DFT results

monoclinic Hf2V2O8(SO4) (Cc)
functional: r2SCAN meta-GGA
mean electron mass: 2.00 electron masses

orthorhombic Ba3Zn2Sn3 (Cmcm)
functional: r2SCAN meta-GGA
nearest neighbours (Zn–Sn): 2.85 Å
nearest neighbours (Ba–Sn): 3.45 Å
nearest neighbours (Ba–Zn): 3.46 Å

tetragonal Ba2Au3SnGe4 (P-4m2)
functional: r2SCAN meta-GGA
interband ε2 (0.5 eV): 95
interband ε2 (0.75 eV): 55
interband ε2 (1 eV): 31
interband ε2 (1.25 eV): 20
interband ε2 (1.5 eV): 15
interband ε2 (2 eV): 21

tetragonal CH3EuO7S (P41)
functional: r²SCAN+rVV10
nearest neighbours (H–O): 0.97 Å
nearest neighbours (H–C): 1.10 Å
nearest neighbours (C–O): 1.26 Å
nearest neighbours (S–O): 1.46 Å
nearest neighbours (Eu–O): 2.31 Å

rhombohedral YBi2FeO6 (R3)
functional: r²SCAN+U
electron density of states mass: 16 m_e
effective density of conduction states at 300 K: 1.6e+21 per cm³
distance to the next conduction band of its spin: 0.00 eV
hole mass: 3.2 m_e
hole density of states mass: 5.9 m_e
effective density of valence states at 300 K: 3.6e+20 per cm³

monoclinic nickel(IV) fluoride (C2/m)
functional: r²SCAN+U+rVV10
electrons per atom (filled shells, Ni 3d): 8.2
band centre from the valence band top (filled shells, Ni 3d): -1.63 eV
electrons per atom (filled shells, F 2p): 5.3
band centre from the valence band top (filled shells, F 2p): -3.02 eV

SrTiTeO6 (P312)
functional: r2SCAN meta-GGA
hole mass (in the ab plane): 9.6 m_e
hole mass (along c): 4.1 m_e

tetragonal Ba2Ag4GeBi3 (P-4m2)
functional: r²SCAN+rVV10
states at Fermi level with spin-orbit coupling: 0.35 per eV per atom